Simulation summary

r2SCAN+rVV10 predicts that a gain peak (mostly the umbrella of CH3 bonded to Al; the lower in wavenumber of 2 such) in the infrared difference spectrum (after less before, reacting groups only, field normal to the surface, 20 cm-1 line width) of the step O-SiMe3* + [AlMe2(OiPr)]2 → O-Al2Me3(OiPr)2* + SiMe4 (earlier: SiMe3(NMe2) binds at O-H and loses NMe2 as HNMe2) on SiO2(101) (α-cristobalite, 4.9 single silanols/nm²) (cell area 1.6 nm²) (remark: such values missed their lab check in r2SCAN+rVV10; the product may have lower forms) has a harmonic vibrational frequency of 1191 cm⁻¹.